DFT results

formula & symmetry & system & functional & remark & formation energy [eV] \\
\hline
Cd4Zn3S6Se & R3m & neutral S vacancy (site 5 of 6), 42-atom cell, from the pure elements & r2SCAN & - & 4.15 \\
Ir$_{4}$VLa$_{2}$Si$_{3}$ & P$\bar{4}$m2 & neutral point defect v$_{Ir}$ (site 2 of 3), 30-atom supercell, referenced to the pure elements & r2SCAN+D3(BJ) & doubtful: it includes the strain energy of another functional's geometry & 2.90 \\
W$_{3}$TaSe$_{5}$Te$_{3}$ & P3m1 & neutral point defect V$_{Se}$ (site 2 of 5), 48-atom supercell, referenced to the pure elements & rev-vdW-DF2 & doubtful: it includes the strain energy of another functional's geometry & 3.61 \\
Hf$_{3}$Al$_{2}$Sr$_{3}$O$_{12}$ & R3 & neutral point defect O$_{i}$, 40-atom supercell, referenced to the pure elements & HSE06 & doubtful: the cells may differ in a second way, such as a distortion that only some of them made, so their differences needn't come from the stated change & 0.15 \\
In$_{2}$AuLa$_{3}$Mg$_{3}$ & P31m & neutral point defect V$_{La}$, 27-atom supercell, referenced to the pure elements & HSE06 & doubtful: it includes the strain energy of another functional's geometry & 3.40 \\
Mo$_{5}$Nb$_{7}$ & Cmmm & neutral point defect V$_{Mo}$ (next to 4 Mo and 4 Nb), 24-atom cell, Mo-rich growth conditions & r2SCAN+rVV10 & - & 3.85 \\
AuLa$_{2}$Ge & P4/mmm & neutral point defect Au$_{i}$, 32-atom supercell, referenced to the pure elements & BLYP & doubtful: it includes the strain energy of another functional's geometry & 1.72 \\
Na2LaYSe4 & P2/m & neutral La interstitial, 32-atom cell, from the pure elements & N12 & doubtful: it includes the strain energy of another functional's geometry & 0.61 \\
SnRh$_{5}$ & Cmmm & neutral point defect V$_{Rh}$ (site 3 of 3), 36-atom cell, Rh-rich growth conditions & BEEF-vdW & doubtful: it includes the strain energy of another functional's geometry & 1.35 \\
InNaP & C2/m & neutral point defect P$_{i}$, 36-atom supercell, referenced to the pure elements & PBEsol & doubtful & 0.95 \\
Hf$_{4}$BC$_{3}$ & Pm$\bar{3}$m & neutral point defect V$_{Hf}$ (next to 6 C), 32-atom supercell, referenced to the pure elements & PET-OMat-S (machine-learned potential) & - & 9.00 \\
MgPd2Cu & P4/mmm & neutral Pd-on-Mg antisite, 32-atom cell, from the pure elements & r2SCAN+SOC & doubtful: it includes the strain energy of another functional's geometry & 1.60 \\
Ga$_{2}$Zr$_{2}$La & I4/mmm & neutral point defect La$_{i}$, 25-atom supercell, referenced to the pure elements & PBEsol & - & 2.66 \\
NaAlSi & P4/nmm & neutral Al-on-Si antisite, 24-atom cell, from the pure elements & r2SCAN & doubtful & 0.84 \\
ZnHf$_{5}$ & P4/mmm & neutral point defect Hf$_{i}$, 24-atom cell, Zn-rich growth conditions & r2SCAN+D3(BJ)-ATM & doubtful: it includes the strain energy of another functional's geometry & 4.20 \\
Al$_{3}$NiCoIr & Amm2 & neutral point defect V$_{Co}$, 24-atom supercell, referenced to the pure elements & r2SCAN & - & 1.01 \\